At the r2SCAN+U level, ilmenite NiTiO3 (R-3) shows a mean on-site force constant Φ_ii of Ni of 185 N/m, a mean on-site force constant Φ_ii of Ti of 376 N/m and a mean on-site force constant Φ_ii of O of 214 N/m.
According to r2SCAN, tetragonal Th₂N₂Te (No. 139) has a mean on-site force constant Φ_ii of Th of 256 N/m, a mean on-site force constant Φ_ii of N of 189 N/m and a mean on-site force constant Φ_ii of Te of 53 N/m.
At the r2SCAN level, tetragonal BiAlCo₂Nb₂ (No. 122) shows a mean on-site force constant Φ_ii of Nb of 212 N/m, a mean on-site force constant Φ_ii of Co of 194 N/m, a mean on-site force constant Φ_ii of Al of 152 N/m and a mean on-site force constant Φ_ii of Bi of 221 N/m.
At the r2SCAN level, orthorhombic BaGe₆N₈ (No. 44) shows a mean on-site force constant Φ_ii of Ba of 56 N/m, a mean on-site force constant Φ_ii of Ge of 443 N/m and a mean on-site force constant Φ_ii of N of 327 N/m.
According to r2SCAN, monoclinic SnLi₂S₃ (No. 15) has a mean on-site force constant Φ_ii of Li of 22 N/m, a mean on-site force constant Φ_ii of Sn of 182 N/m and a mean on-site force constant Φ_ii of S of 103 N/m.
According to r2SCAN+rVV10, Ba4GeP4 (P-43n) has a mean on-site force constant Φ_ii of Ba of 61 N/m, a mean on-site force constant Φ_ii of Ge of 179 N/m and a mean on-site force constant Φ_ii of P of 86 N/m.
According to r2SCAN+rVV10, Ge3AsP2 (C2/m) has a mean on-site force constant Φ_ii of Ge of 204 N/m, a mean on-site force constant Φ_ii of As of 152 N/m and a mean on-site force constant Φ_ii of P of 167 N/m.
At the r2SCAN level, trigonal tungsten hemicarbide (W₂C) (No. 162) shows a mean on-site force constant Φ_ii of W of 265 N/m and a mean on-site force constant Φ_ii of C of 311 N/m.
According to r2SCAN+rVV10, orthorhombic C₈H₁₈ClLiN₂O₄ (No. 43) has a mean on-site force constant Φ_ii of Li of 87 N/m, a mean on-site force constant Φ_ii of C of 858 N/m, a mean on-site force constant Φ_ii of O of 428 N/m, a mean on-site force constant Φ_ii of N of 854 N/m, a mean on-site force constant Φ_ii of H of 230 N/m and a mean on-site force constant Φ_ii of Cl of 23 N/m.
At the r2SCAN level, alpha-zinc diphosphide shows a mean on-site force constant Φ_ii of Zn of 117 N/m and a mean on-site force constant Φ_ii of P of 214 N/m.
At the r2SCAN level, trigonal Sn₂ZrO₆ (No. 162) shows a mean on-site force constant Φ_ii of Zr of 281 N/m, a mean on-site force constant Φ_ii of Sn of 433 N/m and a mean on-site force constant Φ_ii of O of 211 N/m.
According to r2SCAN, Heusler YAu2In (Fm-3m) has a mean on-site force constant Φ_ii of Y of 109 N/m, a mean on-site force constant Φ_ii of Au of 48 N/m and a mean on-site force constant Φ_ii of In of 68 N/m.
At the r2SCAN level, cubic Mg₄P₆N₁₂Te (No. 217) shows a mean on-site force constant Φ_ii of Mg of 152 N/m, a mean on-site force constant Φ_ii of P of 783 N/m, a mean on-site force constant Φ_ii of N of 458 N/m and a mean on-site force constant Φ_ii of Te of 114 N/m.
According to r2SCAN, rhombohedral Ga₂BaSb₂O₇ (No. 155) has a mean on-site force constant Φ_ii of Ba of 76 N/m, a mean on-site force constant Φ_ii of Ga of 386 N/m, a mean on-site force constant Φ_ii of Sb of 373 N/m and a mean on-site force constant Φ_ii of O of 227 N/m.
At the r2SCAN+U level, rhombohedral FeMgO₃ (No. 148) shows a mean on-site force constant Φ_ii of Mg of 155 N/m, a mean on-site force constant Φ_ii of Fe of 352 N/m and a mean on-site force constant Φ_ii of O of 194 N/m.
According to r2SCAN, orthorhombic barium digermanide has a mean on-site force constant Φ_ii of Ba of 51 N/m and a mean on-site force constant Φ_ii of Ge of 107 N/m.
At the r2SCAN+rVV10 level, trigonal ordered CdTe₀.₈Se₀.₂ (No. 156) shows a mean on-site force constant Φ_ii of Cd of 79 N/m, a mean on-site force constant Φ_ii of Te of 107 N/m and a mean on-site force constant Φ_ii of Se of 95 N/m.
According to r2SCAN, rhombohedral calcium zirconium trioxide (CaZrO₃) (No. 148) has a mean on-site force constant Φ_ii of Ca of 138 N/m, a mean on-site force constant Φ_ii of Zr of 382 N/m and a mean on-site force constant Φ_ii of O of 182 N/m.
According to r2SCAN, BaLu2O4 (Cmcm) has a mean on-site force constant Φ_ii of Ba of 133 N/m, a mean on-site force constant Φ_ii of Lu of 232 N/m and a mean on-site force constant Φ_ii of O of 143 N/m.
At the r2SCAN+U level, tetragonal WTiCrO₆ (No. 102) shows a mean on-site force constant Φ_ii of Cr of 351 N/m, a mean on-site force constant Φ_ii of Ti of 281 N/m, a mean on-site force constant Φ_ii of W of 497 N/m and a mean on-site force constant Φ_ii of O of 233 N/m.
At the r2SCAN level, rhombohedral InCuSeS (No. 160) shows a mean on-site force constant Φ_ii of Cu of 63 N/m, a mean on-site force constant Φ_ii of In of 125 N/m, a mean on-site force constant Φ_ii of Se of 134 N/m and a mean on-site force constant Φ_ii of S of 113 N/m.
At the r2SCAN+rVV10 level, orthorhombic NaKSe (No. 62) shows a mean on-site force constant Φ_ii of K of 31 N/m, a mean on-site force constant Φ_ii of Na of 39 N/m and a mean on-site force constant Φ_ii of Se of 56 N/m.
According to r2SCAN, tetragonal Co₂LaGe₂ (No. 139) has a mean on-site force constant Φ_ii of La of 101 N/m, a mean on-site force constant Φ_ii of Co of 138 N/m and a mean on-site force constant Φ_ii of Ge of 155 N/m.
At the r2SCAN level, Ca2NCl (R-3m) shows a mean on-site force constant Φ_ii of Ca of 119 N/m, a mean on-site force constant Φ_ii of N of 122 N/m and a mean on-site force constant Φ_ii of Cl of 56 N/m.
At the r2SCAN level, cubic AlIrFeHf (No. 216) shows a mean on-site force constant Φ_ii of Hf of 291 N/m, a mean on-site force constant Φ_ii of Fe of 172 N/m, a mean on-site force constant Φ_ii of Ir of 264 N/m and a mean on-site force constant Φ_ii of Al of 146 N/m.
According to r2SCAN+rVV10, monoclinic TbKGeS₄ (No. 4) has a mean on-site force constant Φ_ii of K of 25 N/m, a mean on-site force constant Φ_ii of Tb of 125 N/m, a mean on-site force constant Φ_ii of Ge of 287 N/m and a mean on-site force constant Φ_ii of S of 130 N/m.
According to r2SCAN, tetragonal Sc₄Cu₃Ba₃O₁₂ (No. 140) has a mean on-site force constant Φ_ii of Ba of 90 N/m, a mean on-site force constant Φ_ii of Cu of 220 N/m, a mean on-site force constant Φ_ii of Sc of 257 N/m and a mean on-site force constant Φ_ii of O of 162 N/m.
According to r2SCAN, half-Heusler CoZrAs has a mean on-site force constant Φ_ii of Zr of 223 N/m, a mean on-site force constant Φ_ii of Co of 172 N/m and a mean on-site force constant Φ_ii of As of 174 N/m.
According to r2SCAN+rVV10, tetragonal LaTeCl (No. 129) has a mean on-site force constant Φ_ii of La of 95 N/m, a mean on-site force constant Φ_ii of Te of 77 N/m and a mean on-site force constant Φ_ii of Cl of 75 N/m.
At the r2SCAN+U level, cubic Pt₂Fe₂O₇ (No. 227) shows a mean on-site force constant Φ_ii of Fe of 120 N/m, a mean on-site force constant Φ_ii of Pt of 754 N/m and a mean on-site force constant Φ_ii of O of 267 N/m.
According to r2SCAN, chromium aluminium carbide MAX phase has a mean on-site force constant Φ_ii of Cr of 259 N/m, a mean on-site force constant Φ_ii of Al of 131 N/m and a mean on-site force constant Φ_ii of C of 272 N/m.
According to r2SCAN, cubic ordered AlSb₀.₁₂₅As₀.₈₇₅ (No. 216) has a mean on-site force constant Φ_ii of Al of 156 N/m, a mean on-site force constant Φ_ii of Sb of 187 N/m and a mean on-site force constant Φ_ii of As of 169 N/m.